AlMe3 adsorbed on Si(111), with one Cl on each top Si atom, coverage 0.87 per nm², intact by r2SCAN+rVV10 (remark: at best metastable, as a reacted form is lower in r2SCAN+rVV10) -> net QTAIM charge of the adsorbate 0.01 e, E$_{vac}$(after adsorption) − E$_{vac}$(before adsorption) 0.07 eV
gas-phase reaction MoOF4 + Si(OH)(OSiH3)3 → Mo(OSi(OSiH3)3)(OH)F4, second reactant: a molecular model of a lone silanol; surface modeled: silica by transition-state theory with Eckart tunneling on ωB97M-V//ωB97X-D3(BJ) (ωB97X-V for some structures) (remark: not checked against measurements) -> log10 of the reaction efficiency k/k$_{coll}$ at 100 °C in the high-pressure limit -18.4, log10 of the reaction efficiency k/k$_{coll}$ at 200 °C in the high-pressure limit -16.1, log10 of the reaction efficiency k/k$_{coll}$ at 300 °C in the high-pressure limit -14.5, log10 of the reaction efficiency k/k$_{coll}$ at 400 °C in the high-pressure limit -13.4
a 3-layer stack of MoS2 in AbA CaC AcA stacking, sites lettered from the bottom, anions in capitals by DFT-LDA (remark: not checked against measurements) -> unit-cell parameter frozen at the single-layer value 3.120 Å, electrostatic potential jump from the vacuum below to the vacuum above 83.4 mV, 2D polarization P$_z$ (+z upward, normal to the layers) 0.738 pC/m
indium gallium zinc oxide (ZnInGaO$_4$) [R3m], hydrogen atom occupying an oxygen lattice site (H$_\text{O}$), ordered cell, site: O (nearest neighbors 1 Ga, 3 Zn), charge state: +1, defect conc.: 1e20 cm^-3, carrier scattering excluded, directional avg. by HSE06 (partly with r2SCAN force constants) + T-matrix and Boltzmann transport (remark: the same calculation in r2SCAN missed its lab check on dopants that give free carriers; the defect's scattering is probably a little low; the real, disordered material conducts heat much less well) -> 200 K lattice thermal conductivity 33.9 W m⁻¹ K⁻¹, 400 K lattice thermal conductivity 15.2 W m⁻¹ K⁻¹, 600 K lattice thermal conductivity 9.94 W m⁻¹ K⁻¹
wurtzite AlN [P63mc], interstitial H next to interstitial H, charge 0, C3v symmetry, local vibrational mode: the 2nd highest of 3, a rattling of H2 mixed with its rotation, which is far from harmonic, 2-fold degenerate by HSE06 at r2SCAN's lattice -> harmonic vibrational frequency 1316 1/cm
gas-phase reaction of NbCl5 with (CH3)2NNH2 to form Nb(CH3N(CH3)NH)Cl4 by proton transfer and HCl elimination by r2SCAN-D4//ωB97X-D3(BJ) (remark: the same calculation in ωB97M-V missed its lab check on transition metals' reaction enthalpies) -> H(products) − H(reactants) at 298 K -26.4 kJ mol⁻¹
pair of bare Cu(111) and, as its reference, amorphous SiO$_2$ with 4.1 OH/nm², initial uptake of isopropoxodimethylaluminium after the inhibitor acetylacetone (enol) (100 Pa; a full layer wherever it stays), precursor partial pressure 10 Pa by transition-state theory on optB88-vdW//r2SCAN+rVV10 (no better than guessing on published processes) (remark: r2SCAN+rVV10 missed its lab check on sticking probabilities; first steps on ideal surfaces, not a film's selectivity; one patch of a glass that a learned potential made; the limits are for a further step that takes 1 s or no time; the reference surface relaxed to a lower form; the slab has a lower form; this approach missed its lab check on selectivity; uptake on Cu(111) is rough; uptake on SiO2 may be too high) -> lower bound on the base-10 logarithm of the uptake rate on Cu(111) relative to SiO$_2$ at 350 °C -1.3, orders of magnitude by which uptake on Cu(111) is faster than on SiO$_2$ at 350 °C, upper limit -0.2
the aqueous cleavage of the Ge-Ge bond of GeH2(GeH3)-GeH3 (a cluster model of germanium) by water (helped by ethylenediamine), 3 further explicit waters, etchant at 1 mol/L, direct path with no adduct by ωB97M-V/SMD//B3LYP-D4 (remark: this method missed its lab check; no saddle was found, so a constrained structure stands in for it) -> electronic energy of the first transition state relative to the separated reactants (Ge-O forms, Ge-Ge breaks and 2 H transfers) 60.9 kJ/mol
surface step N$_2$H$_4$* + Br* → NH$_2$NH* + HBr* on an Mo(110) slab carrying 5.3 preadsorbed Br atoms per nm², slab area 1.12 × 10⁻¹⁴ cm² per cell by r2SCAN+rVV10//rev-vdW-DF2 (remark: the same calculation in rev-vdW-DF2 missed its lab check on clean surfaces' barriers; the layer rearranges into a higher form than its reference, and a lower one may exist; the clean surface's value is doubtful) -> TS energy shift, covered minus clean surface, gas-referenced 0.89 eV
freestanding (001)-oriented Hf$_{0.5}$Zr$_{0.5}$O$_2$ thin film 6 cation layers thick, cut from the ferroelectric orthorhombic Pca2_1 phase, 2 O removed per 26 Å² on each side and 2 F added for each one removed, polar axis along [001], Hf and Zr on alternating planes, faces identified by the as-cut polarization by r2SCAN+rVV10 (remark: not checked against measurements; the film left that phase as it relaxed, and what it became depends on the search; the k-mesh can miss a band edge) -> ionization energy at the positive polar face 7.80 eV, IP on the negative side of the polarization 7.80 eV, electron affinity E$_{vac}$ − E$_C$ on the side with positive bound polarization charge 3.36 eV, E$_{ea}$ (negatively polarised face) 3.36 eV, computed bandgap (counting any surface states) 4.4 eV
amorphous-phase Ga$_2$O$_3$, O atom (bonded to 3 Ga; 2.24 Å from the defect) at an O vacancy (charge +2; the missing O was bonded to 4 Ga; nearest metals Ga at 2.1 Å, Ga at 2.2 Å, Ga at 2.3 Å, Ga at 2.4 Å and Ga at 3.3 Å) by r2SCAN meta-GGA (remark: not checked against measurements; a learned potential made the glass; without the cell's charged background, about 0.2 eV higher per unit of positive charge; with the core hole its sign may differ) -> initial-state O 1s core-level binding energy shift relative to the O average in the defect-free film 0.77 eV, initial-state O 1s core-level binding energy shift relative to the same atom in the defect-free structure 0.47 eV
MeOH adsorbed on a free monolayer of WS2, non-dissociative adsorption, θ = 0.72 nm⁻² by HSE06-D3//r2SCAN+rVV10 (remark: not checked against measurements) -> energy of adsorption, negative when adsorption is favorable -0.28 eV